Computed values

Calculations on interstitial nitrogen (N_i) diffusion in Al3Nb (space group I4/mmm) with r2SCAN+rVV10 on rescaled r2SCAN geometries (remark: not checked against measurements) yield a migration barrier for diffusion in three dimensions (without zero-point energy) of 1.42 eV and a migration barrier for diffusion in three dimensions (with zero-point energy from r2SCAN) of 1.40 eV.
With r2SCAN+rVV10 on rescaled r2SCAN geometries, we obtain for interstitial helium (He_i) diffusion in Ta (space group Im-3m) (remark: not checked against measurements) a migration barrier for diffusion in three dimensions (without zero-point energy) of 0.10 eV and a migration barrier for diffusion in three dimensions (with zero-point energy from r2SCAN) of 0.09 eV.
Calculations on Ar migration by the interstitial mechanism in IrSi (space group Pnma) (on the way Ar takes a site of Si and pushes that atom out) with r2SCAN+rVV10 on rescaled r2SCAN geometries (remark: not checked against measurements; the small cell strains the interstitial, raising its energy; the small cell strains the saddle, raising its energy; a lower path may have been missed) yield a migration barrier for diffusion in three dimensions (without zero-point energy) of 3.28 eV and a migration barrier for diffusion in three dimensions (with zero-point energy from r2SCAN) of 3.27 eV.
With r2SCAN+rVV10 on rescaled r2SCAN geometries, we obtain for interstitial helium (He_i) diffusion in Al3Ti (space group I4/mmm) (remark: not checked against measurements) a migration barrier for diffusion in three dimensions (without zero-point energy) of 0.96 eV and a migration barrier for diffusion in three dimensions (with zero-point energy from r2SCAN) of 0.90 eV.
Calculations on interstitial oxygen (O_i) diffusion in Al2Pt (space group Fm-3m) with r2SCAN+rVV10 on rescaled r2SCAN geometries (remark: not checked against measurements; the lowest interstitial has a host atom off its site, which may take a high barrier to reach; in the undisturbed crystal it would dissolve less, bind to vacancies more strongly and perhaps move faster; reaching this path from the most stable site may cost more) yield a migration barrier for diffusion in three dimensions (without zero-point energy) of 0.91 eV and a migration barrier for diffusion in three dimensions (with zero-point energy from r2SCAN) of 0.90 eV.
With r2SCAN+rVV10 on rescaled r2SCAN geometries, we obtain for B migration by the interstitial mechanism in AuAl2 (space group Fm-3m) (at rest B takes a site of Au and pushes that atom out) (remark: not checked against measurements; the lowest interstitial has a host atom off its site, which may take a high barrier to reach; the barrier differs much at the rougher settings that chose the path) a migration barrier for diffusion in three dimensions (without zero-point energy) of 0.64 eV and a migration barrier for diffusion in three dimensions (with zero-point energy from r2SCAN) of 0.62 eV.